{"compound": "FeSi₂Y", "space_group": "Cmcm", "method": "r2SCAN meta-GGA", "frequency of the lowest Γ-point optical mode [cm⁻¹]": 86, "highest Γ-point phonon frequency without LO–TO splitting [cm⁻¹]": 448}
{"compound": "cubic perovskite BaMoO3", "space_group": "Pm-3m", "method": "r2SCAN meta-GGA", "frequency of the lowest Γ-point optical mode [cm⁻¹]": 143, "highest Γ-point phonon frequency without LO–TO splitting [cm⁻¹]": 515}
{"compound": "CCd₂Cr₂", "space_group": "P3̄m1", "method": "r2SCAN meta-GGA", "frequency of the lowest Γ-point optical mode [cm⁻¹]": 57, "highest Γ-point phonon frequency without LO–TO splitting [cm⁻¹]": 697}
{"compound": "InN₄TaZr", "space_group": "P4₁22", "method": "r2SCAN meta-GGA", "frequency of the lowest Γ-point optical mode [cm⁻¹]": -50, "highest Γ-point phonon frequency without LO–TO splitting [cm⁻¹]": 763}